Computed values

Crystal & Symmetry & System & Method & Remark & Result \\
\hline
tantalum deposition via TaF5(g) + 5 AlI3(g) → Ta(s) + 5 AlFI2(g) + 5/2 I2(g) & - & - & optB88-vdW//rev-vdW-DF2 & this method missed its lab check, putting depositions too far uphill & electronic energy change of the reaction, ΔE 3.83 eV; free energy of reaction, ΔG_r, at 200 °C and a partial pressure of 1 bar for each gas 2.70 eV; free energy of reaction, ΔG_r, at 300 °C and a partial pressure of 1 bar for each gas 2.47 eV; free energy of reaction, ΔG_r, at 400 °C and a partial pressure of 1 bar for each gas 2.25 eV \\
Si(100)-(2×1), with one NH2 and one H on each dimer, and every NH2 on the same side of the row & - & reaction N-H* + AlMe3 → N-AlMe2* + CH4 (first ligand exchange), 1.18 nm² cell & r2SCAN+rVV10 & - & TS bond length of the new H-C bond 1.44 Å; TS bond length of the new Al-N bond 1.92 Å; saddle-point distance R(N···H) of the bond broken in the reaction 1.33 Å; saddle-point distance R(Al···C) of the bond broken in the reaction 2.17 Å; transition-state ν_imag (lower bound) 1377 cm^-1 \\
I* on Si-terminated NiSi2(111) (* = surface-bound atom) & - & - & detailed balance with unit sticking on rev-vdW-DF2 & this method missed its lab check on binding energies & log10 of the desorption rate constant in s⁻¹ at 200 °C -12.4; log10 of the desorption rate constant in s⁻¹ at 300 °C -7.8; log10 of the desorption rate constant in s⁻¹ at 400 °C -4.6 \\
clean W(110) & - & tetrakis(dimethylamido)hafnium adsorbed on a full inhibitor layer of butylamine (bound by BuNH2 → C4H10N* + ½ H2; 6.1 per nm²), less one molecule per cell,, cell footprint 1.48 nm², gas pressure set to 10 Pa & transition-state theory on r2SCAN+rVV10 & not checked against measurements; with estimated vibrations & log10 of the fractional coverage of physisorbed or chemisorbed intact molecules in equilibrium with the gas at 250 °C, not counting reactions -10.0 \\
Si(110)–SiO2 interface & - & O atom (bonded to 2 Si at 1.63 to 1.64 Å with an angle of 144°; 3.3 Å from the defect's centre; 0.9 Å into the amorphous SiO2 from the interface) at a Si dangling bond (backed by three Si, a centre of the Pb family) (charge +1; 1.0 Å into the Si from the interface) in a stack & HSE06 ΔSCF & atoms' shifts narrowly missed their lab check; one small model of the interface & O 1s binding energy shift with respect to the same atom without the defect 0.48 eV \\
clean Ru(0001) & - & full inhibitor layer of benzotriazole (bound by benzotriazole → C6H5N3*), 1.9 molecules per nm² in a 1.57 nm² surface cell & r2SCAN+rVV10 & - & workfunction 3.74 eV \\
CH2CHCHC adsorbed on the Ni (111) facet & - & - & rev-vdW-DF2 & - & shortest interfacial C–Ni bond, adsorbate C to surface Ni 1.83 Å; r_max(C–C), adsorbate-internal bonds 1.46 Å; r_max(C–H), adsorbate-internal bonds 1.11 Å \\
unsupported 8-cation-layer HfO2 (112) slab cleaved from the tetragonal P42/nmc phase & - & indexed to lattice parameters 3.6, 3.6 and 5.2 Å, clean slab with relaxed in-plane lattice vectors, areas of the bulk-truncated slab & LDA on r2SCAN+rVV10 geometries & not checked against measurements & energy of the parent bulk crystal relative to the bulk monoclinic (P21/c) phase 114.6 meV per cation \\
CH2OH(ads) → CH2(ads) + OH(ads) on Mo(111) & - & - & optB88-vdW//rev-vdW-DF2 & the same calculation in rev-vdW-DF2 missed its lab check & E_TS − E_IS, with the adsorbed reactant as initial state 0.35 eV \\
4H-SiC & - & complex formed by a H interstitial defect and Cl incorporated on the C sublattice, 4H polytype, charge -1, spin 1/2, on the hexagonal site of C, about C1 symmetry, nucleus: Si with 3 C at 1.83 to 1.84 Å, 1 Cl at 2.47 Å and 2 Si at 2.64 Å, with the most spin & HSE06 & - & atomic spin population (Voronoi partitioning) 0.310 electrons; local s-channel spin population (PAW-sphere projection) 0.013 electrons; l = 1 component of the spin population in the atom's PAW sphere 0.126 electrons; d-orbital spin population in the atom's PAW sphere 0.016 electrons \\
the gas-phase reaction Zr(NEt2)4 + H2S → Zr(NEt2)3(SH) + HNEt2 & - & - & transition-state theory on ωB97M-V//PBE0-D3(BJ) & not checked against measurements; the barrier from the reactants' complex may be much higher & log10 of the effective first-order rate constant in s⁻¹ for 100 Pa of coreactant at 200 °C 0.5; log10 of the effective first-order rate constant in s⁻¹ for 100 Pa of coreactant at 300 °C 0.6; log10 of the effective first-order rate constant in s⁻¹ for 100 Pa of coreactant at 400 °C 0.7 \\
anatase TiO2 with 1 Be for Ti and 2 F for O in 8 formula units & - & lowest arrangement found, stress-free, space group P1 & r2SCAN+rVV10 & not checked against measurements & ECoN(Be) 3; maximum displacement of beryllium atoms from their ideal sites 0.90 Å; maximum displacement of oxygen atoms from their ideal sites 0.25 Å; maximum displacement of fluorine atoms from their ideal sites 0.28 Å \\
anatase TiO2 (001) (bulk I41/amd, free-standing slab, 6 cation layers) & - & 2×2 surface unit cell, area 57 Å², H2O adsorbed on both sides, 1 on each & LDA on r2SCAN+rVV10 geometries & not checked against measurements; these methods wrongly put other TiO2 phases below rutile & total energy minus the energies of bulk rutile (P42/mnm) and isolated H2O at 0 K 214.5 meV per cation; E_bulk(parent crystal) − E_bulk(rutile, P42/mnm) -35.8 meV per cation \\
indium-doped wurtzite GaN (33.3% of cation sites) & - & cell and ions relaxed to zero stress, single Ga32In16N48 SQS cell & HSE06 on r2SCAN+rVV10 geometries & this method missed its lab check & calculated band gap (counting any defect levels) 2.11 eV \\
alpha-Al2O3 & R-3c, #167 & N incorporated on the O sublattice, charge +2, C1 symmetry, atom: the defect's N, with 1 O and 3 Al as neighbours & PBEsol at r2SCAN's lattice & - & highest local vibrational mode (LVM) frequency with only this atom allowed to move 696 cm^-1 \\
low quartz (SiO2) & - & complex formed by P incorporated on the Si sublattice and N incorporated on the O sublattice, charge -1, spin 1/2, about C1 symmetry, nucleus: O with 1 Si at 1.61 Å and 1 P at 1.65 Å, 1.65 Å from the atom with the most spin & r2SCAN on HSE06 geometries & this charge is never the stable one; in a test radical the isotropic part was over 25% off the all-electron value & ¹⁷O isotropic hyperfine coupling constant -49.7 MHz; anisotropic ¹⁷O hyperfine coupling constant b (A∥ = a + 2b) -2.09 MHz \\
an isolated pair of neutral S and Cd atoms & - & lowest electronic state found, classical scattering by the repulsive part of the potential, by centre-of-mass energy & scalar-relativistic PBE0 & not checked against measurements & cross section for momentum transfer at an energy of 100 eV 3.86 Å²; cross section for momentum transfer at an energy of 300 eV 2.38 Å²; cross section for momentum transfer at an energy of 1000 eV 1.27 Å²; cross section for momentum transfer at an energy of 3000 eV 0.614 Å² \\
gaseous SiHCl2I & - & name: dichloroiodosilane & binary-encounter-Bethe (BEB) theory on Hartree-Fock orbitals with an ωB97M-V threshold & not checked against measurements & electron collisional ionisation rate coefficient in a Maxwellian plasma with kT_e = 2 eV 4.3e-16 m³/s; electron collisional ionisation rate coefficient in a Maxwellian plasma with kT_e = 3 eV 3.5e-15 m³/s; electron collisional ionisation rate coefficient in a Maxwellian plasma with kT_e = 5 eV 2.2e-14 m³/s; electron collisional ionisation rate coefficient in a Maxwellian plasma with kT_e = 10 eV 1.1e-13 m³/s \\
trigonal Cu2Al3 & P-3m1, #164 & missing Cu atom & RPBE + transition-state theory with r2SCAN vibrations & the same calculation in r2SCAN missed its lab check on diffusion in compounds; a lower path may exist & log10 of the defect diffusivity in the basal plane in cm²/s at 300 °C -12.0 \\
gas-phase dissociation LaCl2(NMe2) → LaCl(NMe2) + Cl & - & - & PBE0-D3(BJ)//ωB97X-D3(BJ) & not checked against measurements & bond dissociation energy D_0 5.30 eV \\
bare Co(0001) & - & O atom (bonded to H and C, and to Co of the surface) of intact adsorbed EtOH, coverage 1.19 per nm² & r2SCAN ΔSCF on r2SCAN+rVV10 geometries & not checked against measurements & core-level O 1s binding-energy shift (relative to O bonded to H and C in gaseous EtOH, after adding the adsorbate-free surface's work function) -0.68 eV; initial-state part of the O 1s shift (relative to O bonded to H and C in gaseous EtOH, after adding the adsorbate-free surface's work function) 2.38 eV; final-state (screening) part of the O 1s shift (relative to O bonded to H and C in gaseous EtOH, after adding the adsorbate-free surface's work function) -3.06 eV \\
Si0.5Ge0.5(100)-(2×1) with one H per dimer atom, after substituting Br for 1.6 H per nm² & - & reaction H(surface) + 1/2 Br2(g) → Br(surface) + 1/2 H2(g), 1.23 nm^2 surface supercell & r2SCAN+rVV10 & this method missed its lab check on metals; one random arrangement of the alloy & average ΔE of reaction over the coverage range from zero to the present coverage -1.45 eV \\
the gas-phase reaction SbH2(iBu) → SbH2 + iBu & - & - & PBE0-D3(BJ) & - & initial-state Sb-C bond length for the ligand that is lost 2.173 Å; Wiberg-Mayer bond order to the leaving group (total) 0.95; compliance-based force constant of the bond that breaks 194 N/m; Bader fragment charge of the leaving ligand before dissociation -0.30 e; electronic dissociation energy to frozen fragments 268 kJ/mol \\
Hf2InC MAX phase & - & r²SCAN geometry & r2SCAN + Boltzmann transport with a constant mean free path & not checked against measurements & relative resistivity change in a transverse magnetic field (orbital effect, averaged over three axes, B times mean free path of 100 T nm) 1.5 %; relative resistivity change in a transverse magnetic field (orbital effect, averaged over three axes, B times mean free path of 1000 T nm) 53 %; longitudinal orbital MR (three-axis average, field × mean free path = 100 T nm) 0.29 %; longitudinal orbital MR (three-axis average, field × mean free path = 1000 T nm) 5.7 % \\
gas-phase reaction NiCl2 + SiH4 → NiHCl + SiH3Cl & - & - & transition-state theory on CCSD(T)//PBE0-D3(BJ) & not checked against measurements; the saddle lies below the separated products; the program warned about an electronic state; a large T1 diagnostic; oxidative addition wasn't searched & log10 of the effective first-order rate constant in s⁻¹ for 100 Pa of coreactant at 200 °C -1.2; log10 of the effective first-order rate constant in s⁻¹ for 100 Pa of coreactant at 300 °C -0.2; log10 of the effective first-order rate constant in s⁻¹ for 100 Pa of coreactant at 400 °C 0.5 \\
the gas-phase reaction Co(iPr-amd)2 → CoH(iPr-amd) + CH3CH(CH3)NC(CH3)NC(CH3)CH3 & - & iPr-amd: N,N'-diisopropylacetamidinate & r2SCAN-D4//PBE0-D3(BJ) & the same calculation in ωB97M-V missed its lab check on main-group barriers; the saddle lies below the separated products & one-step enthalpy of activation, 298 K 141.9 kJ/mol \\
one Cu atom on a free-standing InSe monolayer missing one Se atom from its upper face & - & at its most stable site & r2SCAN+rVV10 & - & h above the central plane of the sheet -0.02 Å; Cu Bader charge -0.14 e; site-projected moment of Cu (Hirshfeld scheme) 0.09 μB; M_tot 1 μB; nearest-neighbour Cu–Se distance 2.53 Å; nearest-neighbour Cu–In distance 2.54 Å \\
Rh(CF3C(O)CC(CF3)O) adsorbed on Rh(111) & - & - & rev-vdW-DF2 & - & nearest-neighbor distance from adsorbate Rh to surface Rh 2.40 Å; shortest interfacial C–Rh bond, adsorbate C to surface Rh 2.05 Å; shortest interfacial O–Rh bond, adsorbate O to surface Rh 2.02 Å; intramolecular Rh–O bond length of the adsorbed species 1.93 Å; r_max(O–C), adsorbate-internal bonds 1.36 Å; r_max(C–C), adsorbate-internal bonds 1.55 Å \\
Mo adatom on free-standing 1L 1H-MoS2 with one top-face S atom exchanged for O & - & at its adsorption site for approach from above, sheet supercell of 81 atoms & r2SCAN+rVV10 & - & highest occupied level relative to vacuum on the atom side -4.87 eV; LUMO energy relative to the vacuum level on the atom's side -4.25 eV \\
amorphous InGaZnO4 & - & Ga atom (neighbours O at 1.77, 1.87, 1.89 and 1.89 Å; nearest metal Ga at 2.78 Å), no defects, quench #8 & r2SCAN ΔSCF & not checked against measurements; a learned potential made the glass & Ga 2p chemical shift in binding energy, referenced to the average of all Ga sites in the defect-free film 0.27 eV \\
aqueous cleavage of the Si-N bond of Si(NHSiH3)3-NH2 (a cluster model of silicon nitride) by water (helped by NH4⁺) & - & extra explicit waters: 3, etchant: 1 M, mechanism: associative & ωB97M-V/SMD//B3LYP-D4 & this method missed its lab check & Gibbs free energy of association of the separated reactants into the reactant complex at 25 °C 21.7 kJ/mol; Gibbs free energy change for forming the intermediate adduct from the separated reactants at 25 °C 8.2 kJ/mol; G(TS2) − G(separated reactants) for the Si–N bond-breaking step at 25 °C 8.8 kJ/mol; relative Gibbs energy of the post-reaction complex (25 °C, separated reactants as zero) -25.3 kJ/mol \\
amorphous oxide with a metal composition of In:Ga:Zn = 1:3:2 & - & In atom (neighbours O at 2.08, 2.11, 2.11, 2.15 and 2.20 Å; nearest metal In at 3.21 Å), no defects, quench #7 & r2SCAN ΔSCF & not checked against measurements; a learned potential made the glass & In 3d chemical shift in binding energy, referenced to the average of all In sites in the defect-free film -0.44 eV \\